Calculated properties

According to r²SCAN, Co at the Σ19 (331)[1-10] symmetric tilt grain boundary in fcc Cu (substituting for Cu, 0.9 solute atoms per nm²) (remark: the solute's site lies off the boundary plane) has a shortest Co-Cu distance of 2.44 Å and an expansion normal to the boundary, relative to the clean one of 0.00 Å.